Compound & Case & Functional & Remark & PKa at 25 °C & Standard Gibbs energy of reaction at 25 °C [kJ/mol] \\
\hline
the aqueous equilibrium [Ce(C5H7O2)(H2O)6]³⁺ + H2O ⇌ [Ce(C5H7O2)(OH)(H2O)6]²⁺ + H⁺ & ligand, in any protonation state: acetylacetonate & ωB97M-V/SMD//B3LYP-D4 with no outer waters and a literature proton hydration energy & this method missed its lab check; the method's mean absolute error on like measurements is 4.1 log units & -2.9 & -16.6 \\